First-principles data

Q: What does r2SCAN give for AlCuTi2 [P3m1]?
A: The energy of formation is -0.10 eV per atom.